At the RPBE//rev-vdW-DF2 level, the reaction SiHCl₃* → SiCl₃* + H* on Si-terminated ZrSi₂(021) (axes c < a < b) (remark: the reactant is unbound in this method, so this means little) shows an activation barrier from the adsorbed reactant of 0.38 eV.
At the RPBE//rev-vdW-DF2 level, the reaction SiH2Cl2* → SiHCl2* + H* on Si-terminated CoSi2(111) precovered with 4.0 (Cp) per nm² (1.49 nm² cell) (remark: the layer has a lower arrangement that the search missed; the layer rearranges into a higher form than its reference, and a lower one may exist; the reactant is unbound in this method, so this means little) shows an activation barrier from the adsorbed reactant of 1.77 eV.
At the optB88-vdW//rev-vdW-DF2 level, AlCl₃* → AlCl₂* + Cl* on Ir-precovered Al/Ir-terminated IrAl(110) (15.6 Ir/nm²) (cell cross-section 1.02 nm^2) (remark: the same calculation in rev-vdW-DF2 missed its lab check on clean surfaces' barriers; an adsorbed state may be short-lived) shows an activation barrier from the adsorbed reactant of 0.22 eV.
According to optB88-vdW//rev-vdW-DF2, the reaction Mo(CH2CHCH2)Cp(CO)2* → Mo(CH2CHCH2)(CO)2* + (Cp)* on Mo(321) precovered with 1.8 CH2CHCH2 per nm² (1.67 nm² cell) (remark: the same calculation in rev-vdW-DF2 missed its lab check on clean surfaces' barriers; the layer rearranges into a higher form than its reference, and a lower one may exist; an adsorbate's ring lies on the surface, and has nearly left its metal; the search may have missed a lower arrangement of the layer) has an activation barrier from the adsorbed reactant of 0.60 eV.
At the rev-vdW-DF2 level, the reaction IrCp(CO)2* → Ir(CO)2* + (Cp)* on Ir(111) (remark: this method missed its lab check; an adsorbate's ring lies on the surface, and has nearly left its metal) shows an activation barrier from the adsorbed reactant of 0.41 eV.
According to RPBE//rev-vdW-DF2, the reaction AlH(CH3)2* → Al(CH3)2* + H* on Al-terminated RuAl(100) precovered with 11.2 CO per nm² (1.07 nm² cell) (remark: an adsorbed state may be short-lived; the surface itself rearranges; the layer rearranges into a higher form than its reference, and a lower one may exist; the reactant is unbound in this method, so this means little) has an activation barrier from the adsorbed reactant of 3.48 eV.
According to rev-vdW-DF2, the decomposition of SiH₂Cl₂* to SiH₂Cl* + Cl* over silicon-terminated NbSi₂(101̄2) with preadsorbed niobium (16.9 atoms/nm²) (cell cross-section 1.53 nm^2) (remark: this method missed its lab check on clean surfaces' barriers; the surface itself rearranges; an adsorbed state may be short-lived; it may split as it lands; the layer has a lower arrangement that the search missed; the layer is metastable; further bonds break past the saddle) has an activation barrier from the adsorbed reactant of 0.01 eV.
At the RPBE//rev-vdW-DF2 level, N₂O* → NO* + N* on Ru(0001) precovered with 2.0 CH₂CHCHCH₂/nm² (cell cross-section 1.02 nm^2) shows an activation barrier from the adsorbed reactant of 0.11 eV, a reverse activation barrier from the separately adsorbed products of 2.12 eV and an energy of the transition state relative to the gas-phase reactant of -0.25 eV.
At the optB88-vdW//rev-vdW-DF2 level, the reaction Rh(C2H4)2(acac)* → Rh(C2H4)2* + acac* on Rh(111) precovered with 15.9 Zn per nm² (1.57 nm² cell, acac: acetylacetonate) (remark: the same calculation in rev-vdW-DF2 missed its lab check on clean surfaces' barriers; DFT didn't follow the whole path) shows an activation barrier from the adsorbed reactant of 0.70 eV and an energy of the transition state relative to the gas-phase reactant of -0.32 eV.
According to optB88-vdW//rev-vdW-DF2, the dissociation of adsorbed SiHCl₃ into adsorbed SiHCl₂ and adsorbed Cl on the Si-terminated (011) surface of MnP-type RhSi (b < a < c setting) precovered with 10.1 F per nm² (cell cross-section 1.58 nm^2) (remark: the same calculation in rev-vdW-DF2 missed its lab check on clean surfaces' barriers; the surface itself rearranges; the layer rearranges into a lower form than its reference; the layer has a lower arrangement that the search missed; counts from the reactant's rearranged layer; the top may be too high, as its layer is in a higher form than the reactant's; may include a further rebuilding of the surface) has an activation barrier from the adsorbed reactant of 2.01 eV.
According to RPBE//rev-vdW-DF2, the reaction Sc(Me-amd)3* → Sc(Me-amd)2* + Me-amd* on Al/Sc-terminated Al3Sc(111) precovered with 2.0 Me-amd per nm² (2.03 nm² cell, Me-amd: N,N'-dimethylacetamidinate) (remark: the layer rearranges into a higher form than its reference, and a lower one may exist; the reactant is unbound in this method, so this means little) has an activation barrier from the adsorbed reactant of 3.11 eV.
At the rev-vdW-DF2 level, the reaction Ni(CH2CHCH2)(Cp)* → Ni(CH2CHCH)(Cp)* + H* on Al/Ni-terminated NiAl(110) precovered with 12.8 Al per nm² (cell cross-section 0.94 nm^2) (remark: this method missed its lab check on clean surfaces' barriers; the surface itself rearranges) shows an activation barrier from the adsorbed reactant of 0.95 eV and an energy of the transition state relative to the gas-phase reactant of -1.01 eV.